First-principles data

At the r²SCAN+U level, MoV7Ni8Sr2Ba2O32 (P1) shows a volume of 12.2 Å³ per atom. According to r²SCAN, Ni2AcAs2 (Imm2) has a formation energy of -0.82 eV per atom. At the HSEsol level, BeSi4O9 (C2) shows a formation energy of -2.97 eV per atom. According to r²SCAN, the (110) surface of La5Tl2 (C2/c) has an adsorption energy of whole CH4 in r2SCAN of -0.18 eV. According to r²SCAN+rVV10, Mg12SbTe10I (P-42m) has a volume of 33.7 Å³ per atom. According to r²SCAN, CoAlGeO5 (Cc) (no spin) has a computed least direct gap of 1.71 eV. According to r²SCAN+rVV10, with faces that a learned potential relaxed and DFT didn't, 1T-NiTe2 (face: (0 0 1)) has a formation energy of a 5 nm particle, from slabs that a learned potential relaxed and DFT didn't of -0.143 eV per atom. According to GGA-PBEsol, Lu2O2Te (Pmmn) has a shear modulus of 31 GPa and a Young's modulus of 84 GPa. At the DFT-LDA level, Hf2Co (Fd-3m) (compare: mixture) shows a computed band gap in LDA of 0.00 eV. When it is measured, the band gap is 0 eV (E9_3, a metal, no gap). At the r²SCAN level, Zr5RuSb2 (I4/mcm) shows a net magnetic moment of 0.00 μB per atom. According to HSE, AgMn12Se12At (R3) has a volume of 26.6 Å³ per atom. At the MS2 level, NaAu4In2 (I4/mmm) shows a net magnetic moment of 0.00 μB per atom. At the r²SCAN level, BaBe13 (P4/mbm) shows a net magnetic moment of 0.00 μB per atom. At the r²SCAN+U+rVV10 level, the (001) surface of CuTcO4 (Pbcn) shows a surface energy of 0.56 J/m². At the HSE level, Al2Cr3C (P4132) shows a formation energy of 0.01 eV per atom. At the r²SCAN level, Li10MgP4O16 (013) (Pm) (remark: may be polar) shows a surface energy of 0.65 J/m². At the r²SCAN level, Cu3Si (Pmmn) shows a bulk modulus of 164 GPa. At the r²SCAN+rVV10 level, GdLiSe2 (R-3m) shows a density of 5.74 g/cm³ and a cohesive energy of 4.75 eV/atom. According to r²SCAN+rVV10, Ag at an interstitial site (Ag_i) in ordered In2Se1.5S1.5 (I41md) has a volume that one added Ag atom takes up of 2.9 Å³ and a change of the cell's net moment with one Ag atom added of 0.00 μB. According to HSE, Al2Zn4AgLiO8 (Pc) has a computed band gap of 2.94 eV. According to HSE, W7NpBa15KO40 (Cm) has a volume of 15.5 Å³ per atom. At the r²SCAN+rVV10 level, RuGe20Te2 (P-3m1) shows a formation energy of -0.01 eV per atom. According to r²SCAN, Be8Cu3Co (11-26) (R3m) has a surface energy of 2.43 J/m². At the r²SCAN level, the (021) surface of CuAl (Pnma) shows a surface energy of 1.14 J/m². According to r²SCAN+rVV10, LiSbO3 (R-3) has a net magnetic moment of 0.00 μB per atom. According to r²SCAN, K2Pb2(SO4)3 (I213) has a formation energy of -1.73 eV per atom. At the r²SCAN level, SnPt4 (I4/m) shows a formation energy of -0.23 eV per atom. According to r²SCAN+rVV10, VCd20Li3Se24 (R3) has a density of 5.30 g/cm³, an energy above competing phases of 47 meV/atom and a cohesive energy of 2.85 eV/atom. According to a hydrogen-like model (on r²SCAN's band mass), H at an interstitial site (H_i) in HfNiS2 (P3m1) (remark: a hydrogen-like estimate) has a defect's acceptor level, above the valence-band top of 0.01 eV and a defect's deepest level, from the nearer band edge of 0.01 eV. At the r²SCAN level, Sc2Te (Pnma) shows a net magnetic moment of 0.00 μB per atom. At the r²SCAN level, Be3Pt2Ni (11-20) (P-3m1) shows a work function of 5.31 eV. According to r²SCAN, Si8BC6N (P21/m) has a volume of 10.6 Å³ per atom.